Calculated properties

r2SCAN run on Ba9Sc2Hf6O23F2(001) slab (I4/mmm) finished: adsorption energy of H2O by the try's functional = -0.60 eV